Simulation summary

At the DFT-PBE level, a trigonal CoPtCu(11-20) slab (space group P3m1) (4.0 Å thin film) shows a magnetic moment of 0.8 μB/atom. At the DFT-PBEsol level, a neutral N self-interstitial in tetragonal TiN (space group I4/mmm) (in-plane strain: -1% biaxial, plane: (001), cell size: 32 atoms, μ_N at the N-rich limit) shows a formation energy of 4.9 eV. At the DFT-PBEsol level, the (001) surface of B20 RhGe (space group P213) (9.7 Å film) shows a surface energy of 1.4 J/m2. According to DFT-PBEsol, a tetragonal KAg2AsO4(100) slab (space group I-42m) (5.9 Å thin film) has an ionization potential of 5.3 eV.